We ran HSE on CsTaSe3 (cesium tantalum selenide) (Pna21) and found that its theoretical energy gap is 0.49 eV.